{"formula": "Cr at the Σ3 (111)[1-10] symmetric tilt grain boundary of bcc Mo", "case": "1 solute atom per 0.69 nm²", "xc": "r2SCAN", "remark": "this method missed its lab check", "minimum segregation energy over all sites, relative to a substitutional site in bulk Mo (negative if bound) [eV]": -0.66}
{"formula": "Ta at the coincidence-site interface joining Mo(001) to TiN(001)", "case": "Mo replaced by a solute atom 1.2 Å from the interface, coverage one solute per 0.79 nm², 8 and 9 surface cells matched, relative rotation 45°, TiN strained -0.7% and -0.7%", "xc": "r2SCAN", "remark": "not checked against measurements; an idealized interface, with no sites tried inside the TiN", "segregation energy relative to a substitutional site in bulk Mo (negative = favorable segregation) [eV]": 0.10}